{"compound": "Ge2Si", "space_group": "#6", "system": "substitutional Ga on the Ge site (site 7 of 8), 1 in 16", "method": "DFT (PBEsol)", "theoretical widest gap near the Fermi level [eV]": 0.352, "theoretical gap between filled and empty levels [eV]": 0.000}
{"compound": "Hf4Bi2NaKO12", "space_group": "#25", "method": "SevenNet-l3i5 (machine-learned potential)", "energy of formation [eV/atom]": -2.69}
{"compound": "Al2InPAs2", "space_group": "#8", "system": "(010) face, 6.1 Å film", "method": "PBE+D4", "remark": "doubtful: it includes the strain energy of another functional's geometry", "surface energy [J/m2]": 0.94}
{"compound": "Al6P4SbAs", "space_group": "#8", "method": "DFT (PBEsol)", "lattice constant a [Å]": 6.876, "lattice constant b [Å]": 11.91, "lattice constant c [Å]": 6.876, "density [g/cm³]": 3.017, "mean distance to the nearest neighbour [Å]": 2.397, "β of the conventional cell [°]": 109.4}
{"compound": "LaBa2SbO6", "space_group": "#12", "system": "(010) face, 6.1 Å film", "method": "PBE0@PBE", "electron affinity [eV]": 1.91}
{"compound": "tungsten molybdenum oxide WMoO4", "space_group": "#8", "system": "freestanding sheet, 3 layers", "method": "DFT (PBE)", "ionization energy [eV]": 6.38}
{"compound": "yttrium scandium aluminum nitride YSc2AlN4", "space_group": "#10", "system": "neutral N monovacancy (next to 1 Al, 3 Sc and 2 Y), 32-atom cell, from the pure elements", "method": "DFT (r2SCAN)", "defect formation energy [eV]": 3.86}
{"compound": "alpha-PbO2-type GeO2", "space_group": "#60", "system": "(001) face, 7.3 Å film", "method": "DFT (PBEsol)", "remark": "doubtful: it includes the strain energy of another functional's geometry", "surface energy [J/m2]": 1.51}